| compound | case | method | remark | energy released on binding 2 free Cl atoms at constant charge +2 [eV] | binding energy of 2 Cl relative to free atoms (positive = bound), with the Fermi level at the valence band maximum of amorphous InGaZnO$_{4}$ [eV] | total detachment energy of 2 Cl to free atoms, Fermi level at midgap of amorphous InGaZnO$_{4}$ [eV] | passivation energy gain relative to 2 free Cl atoms (positive = bound), for the Fermi level at E$_{C}$ in a-InGaZnO$_{4}$ [eV] |
|---|---|---|---|---|---|---|---|
| O vacancy with 2 added Cl atoms near the amorphous Al$_{2}$O$_{3}$/amorphous InGaZnO$_{4}$ interface | z = 0.6 Å into amorphous Al$_{2}$O$_{3}$, with z = 0 at interface 1 | HISS | one site in one model; a lower structure may be missing; not checked against measurements | 0.48 | 0.48 | 1.05 | 4.61 |